Simulation summary

Task: estimate the r²SCAN+D4 result for YCl2 (space group C2/m).
Answer: theoretical density 3.40 g cm⁻³ and total density of states (TDOS) at E$_{F}$ 0.292 per eV per atom

Task: estimate the DFT (r2SCAN) result for orthorhombic Sr$_{2}$Si.
Answer: theoretical density 3.37 g cm⁻³, decomposition energy ΔE$_{d}$ (compound minus competing phases) -35 meV/atom and atomization energy per atom 3.22 eV atom⁻¹

Task: estimate the r²SCAN+U result for Sc$_{2}$MoO$_{6}$ (space group P321, no. 150).
Answer: theoretical density 4.47 g cm⁻³

Task: estimate the r²SCAN+rVV10 result for ordered Zr$_{0.5}$Ti$_{1.5}$CF$_{2}$ (space group Pm, no. 6).
Answer: theoretical density 4.80 g cm⁻³, decomposition energy ΔE$_{d}$ (compound minus competing phases) 71 meV/atom, atomization energy per atom 6.40 eV atom⁻¹ and total density of states (TDOS) at E$_{F}$ 0.36 per eV per atom